Simulation summary

According to DFT (r2SCAN), Cs4TlCl5 [I4] (remark: doubtful) has a hole effective mass (harmonic mean over directions) of 2.237 m_e.
At the hybrid DFT (HSE06) level, rhombohedral BeMn3Se4 [R3m] (remark: not the ground state) shows an average volume per atom of 24.0 Å3/atom.
According to hybrid DFT (HSE06), orthorhombic BaCu4As2 [Cmmm] has an average DOS within approximately ±0.2 eV of the Fermi level of 0.283 states/eV per atom.
According to DSH, Rb2ZrCl6 [R-3] has a calculated direct gap E_g,dir of 6.929 eV.